Simulation summary

crystal	space group	theory	CIE L*	redness (a*)	b* value	C*ab
Ca2Cu2Ge	C2/c	r²SCAN	80	0.00	5	5
HfSc₅P₆	C2/m	r²SCAN	70	-2	1	2
Sr2PtSi3	Fmmm	r²SCAN	66	1	0.00	1
Zn₃PdTi₈	P4/mmm	r²SCAN	81	-2	6	7
FeNi5Zn4	P4/mmm	r²SCAN	80	1	7	7
CuNi₂Ti	Pmmn	r²SCAN	80	0.00	3	3
Sc₆SbP₂Se₃	C2/m	r²SCAN	62	0.00	-3	3
Ag₅PdLa₆	Cmmm	r²SCAN	75	-7	2	7
ZnCuPdNi	F-43m	r²SCAN	83	0.00	5	5
BaCuIn	Pnma	r²SCAN	78	2	-2	3
Al₂InPd₃	P4/mmm	r²SCAN	71	16	6	18
PtFe₅	P4/mmm	r²SCAN	81	2	5	6
ZrCoGa5	P4/mmm	r²SCAN	74	3	-5	6
La2Rh7	R-3m	r²SCAN	84	1	3	3
Ba2CuAuP2	P-6m2	r²SCAN+rVV10	71	-2	7	7
InY₂N	R-3m	r²SCAN	74	2	9	9
Mo₅W₆Sc	Immm	r²SCAN	80	1	2	2
Y₄B₃C₄	P-1	r²SCAN	63	0.00	2	2
ScZrMnNi3	R3m	r²SCAN	80	-1	3	3
Ti3Nb2Ga2	R-3m	r²SCAN	80	0.00	3	3
AuNi₂Sc₆	Immm	r²SCAN	77	2	4	5
Zn₃MgSr₂Ge₄	P-4m2	r²SCAN	72	0.00	-8	8
InMgSr₃	Cmcm	r²SCAN	78	2	-2	3
SnAg₄Mg₅	P4/mmm	r²SCAN	93	-1	2	3
SrPd4Sn6	I-42m	r²SCAN	82	0.00	1	1
Ag₅Mg₇Sr	Imm2	r²SCAN	92	0.00	8	8
CuRhZrY	F-43m	r²SCAN	74	0.00	13	13
PtNi₂Se₄	P-1	r²SCAN	77	-1	5	5
CoGe	P6/mmm	r²SCAN	75	8	10	13
Nb₃TaN	P2/m	r²SCAN	80	0.00	3	3
AgCu₃Ba₂As₄	P-4m2	r²SCAN	61	1	-10	10
Sr2Al3Ge4	Cmce	r²SCAN	82	0.00	1	1